{"formula": "K2HgBr4", "sg": "Pbam, No. 55", "xc": "r2SCAN+rVV10", "electron density-of-states effective mass [m0]": 0.50, "conduction band effective density of states Nc at 300 K [per cm³]": 8.9e+18, "energy of the next conduction band above the lowest one [eV]": 0.67, "valence-band hole effective mass [m0]": 1.6, "m*_DOS,h [m0]": 1.7, "effective DOS Nv (T = 300 K) [per cm³]": 5.7e+19}
{"formula": "C3H10Cl2N2", "sg": "P21/c, No. 14", "xc": "r2SCAN+rVV10", "electron density-of-states effective mass [m0]": 6.6, "conduction band effective density of states Nc at 300 K [per cm³]": 4.2e+20, "energy of the next conduction band above the lowest one [eV]": 0.00, "valence-band hole effective mass [m0]": 8.6, "m*_DOS,h [m0]": 6.4, "effective DOS Nv (T = 300 K) [per cm³]": 4.1e+20}
{"formula": "Li2MoSiN4", "sg": "I-4, No. 82", "xc": "r2SCAN", "electron density-of-states effective mass [m0]": 0.99, "conduction band effective density of states Nc at 300 K [per cm³]": 2.5e+19, "energy of the next conduction band above the lowest one [eV]": 0.82, "valence-band hole effective mass [m0]": 2.1, "m*_DOS,h [m0]": 7.4, "effective DOS Nv (T = 300 K) [per cm³]": 5e+20}
{"formula": "K3Cr(CN)6", "sg": "P21/c", "xc": "r2SCAN", "electron density-of-states effective mass [m0]": 1.9, "conduction band effective density of states Nc at 300 K [per cm³]": 6.7e+19, "E(next same-spin CB) − E(lowest CB) [eV]": 0.00, "energy separation to the opposite-spin conduction band minimum [eV]": 2.09, "valence-band hole effective mass [m0]": 35, "m*_DOS,h [m0]": 14}
{"formula": "Ni2GaO2(BO3)", "sg": "Pbam", "xc": "r2SCAN+U", "electron density-of-states effective mass [m0]": 8.2, "conduction band effective density of states Nc at 300 K [per cm³]": 5.9e+20, "E(next same-spin CB) − E(lowest CB) [eV]": 0.02, "valence-band hole effective mass [m0]": 3.0, "m*_DOS,h [m0]": 4.4, "effective DOS Nv (T = 300 K) [per cm³]": 2.3e+20}
{"formula": "Ba5Y8Ni4O21", "sg": "I4/m, No. 87", "xc": "r2SCAN+U", "electron density-of-states effective mass [m0]": 1.6, "conduction band effective density of states Nc at 300 K [per cm³]": 5e+19, "E(next same-spin CB) − E(lowest CB) [eV]": 0.27, "energy separation to the opposite-spin conduction band minimum [eV]": 0.26, "valence-band hole effective mass [m0]": 2.6, "m*_DOS,h [m0]": 3.1}
{"formula": "Sr2PtTeO6", "sg": "C2/m, No. 12", "xc": "r2SCAN", "electron density-of-states effective mass [m0]": 4.6, "conduction band effective density of states Nc at 300 K [per cm³]": 2.5e+20, "energy of the next conduction band above the lowest one [eV]": 1.49, "valence-band hole effective mass [m0]": 3.1, "m*_DOS,h [m0]": 6.9, "effective DOS Nv (T = 300 K) [per cm³]": 4.6e+20}
{"formula": "Gd5As2O10F", "sg": "P1", "xc": "r2SCAN", "electron density-of-states effective mass [m0]": 6.1, "conduction band effective density of states Nc at 300 K [per cm³]": 3.8e+20, "E(next same-spin CB) − E(lowest CB) [eV]": 0.07, "valence-band hole effective mass [m0]": 8.2, "m*_DOS,h [m0]": 6.6, "effective DOS Nv (T = 300 K) [per cm³]": 4.3e+20}
{"formula": "CaCuCo2F8", "sg": "Cmmm", "xc": "r2SCAN+U", "electron density-of-states effective mass [m0]": 22, "conduction band effective density of states Nc at 300 K [per cm³]": 2.5e+21, "E(next same-spin CB) − E(lowest CB) [eV]": 2.45, "valence-band hole effective mass [m0]": 7.6, "m*_DOS,h [m0]": 13, "effective DOS Nv (T = 300 K) [per cm³]": 1.1e+21}
{"formula": "MgSb2F8", "sg": "C2/m, No. 12", "xc": "r2SCAN+rVV10", "electron density-of-states effective mass [m0]": 2.1, "conduction band effective density of states Nc at 300 K [per cm³]": 7.7e+19, "energy of the next conduction band above the lowest one [eV]": 0.49, "valence-band hole effective mass [m0]": 2.0, "m*_DOS,h [m0]": 5.1, "effective DOS Nv (T = 300 K) [per cm³]": 2.9e+20}
{"formula": "CaLaAsSe", "sg": "R3m, No. 160", "xc": "r2SCAN+rVV10", "electron density-of-states effective mass [m0]": 0.97, "conduction band effective density of states Nc at 300 K [per cm³]": 2.4e+19, "energy of the next conduction band above the lowest one [eV]": 1.84, "valence-band hole effective mass [m0]": 0.91, "m*_DOS,h [m0]": 1.3, "effective DOS Nv (T = 300 K) [per cm³]": 3.9e+19}
{"formula": "Li2(BH4)(NH2)", "sg": "R-3, No. 148", "xc": "r2SCAN", "electron density-of-states effective mass [m0]": 0.80, "conduction band effective density of states Nc at 300 K [per cm³]": 1.8e+19, "energy of the next conduction band above the lowest one [eV]": 1.13, "valence-band hole effective mass [m0]": 27, "m*_DOS,h [m0]": 23, "effective DOS Nv (T = 300 K) [per cm³]": 2.8e+21}
{"formula": "BaLaZrN3", "sg": "P21/m, No. 11", "xc": "r2SCAN", "electron density-of-states effective mass [m0]": 0.93, "conduction band effective density of states Nc at 300 K [per cm³]": 2.3e+19, "energy of the next conduction band above the lowest one [eV]": 1.04, "valence-band hole effective mass [m0]": 0.90, "m*_DOS,h [m0]": 1.3, "effective DOS Nv (T = 300 K) [per cm³]": 3.6e+19}
{"formula": "Cs2SrPuO4", "sg": "P2/m", "xc": "r2SCAN", "electron density-of-states effective mass [m0]": 6.2, "conduction band effective density of states Nc at 300 K [per cm³]": 3.9e+20, "E(next same-spin CB) − E(lowest CB) [eV]": 0.04, "valence-band hole effective mass [m0]": 15, "m*_DOS,h [m0]": 12, "effective DOS Nv (T = 300 K) [per cm³]": 9.8e+20}
{"formula": "RbFeBr3", "sg": "C2/c, No. 15", "xc": "r2SCAN+U+rVV10", "electron density-of-states effective mass [m0]": 5.1, "conduction band effective density of states Nc at 300 K [per cm³]": 2.9e+20, "E(next same-spin CB) − E(lowest CB) [eV]": 0.00, "valence-band hole effective mass [m0]": 38, "m*_DOS,h [m0]": 18, "effective DOS Nv (T = 300 K) [per cm³]": 2e+21}
{"formula": "Ti3V2Sb(PO4)6", "sg": "R3, No. 146", "xc": "r2SCAN+U", "electron density-of-states effective mass [m0]": 21, "conduction band effective density of states Nc at 300 K [per cm³]": 2.4e+21, "E(next same-spin CB) − E(lowest CB) [eV]": 0.03, "energy separation to the opposite-spin conduction band minimum [eV]": 0.04, "m*_DOS,h [m0]": 22, "effective DOS Nv (T = 300 K) [per cm³]": 2.7e+21}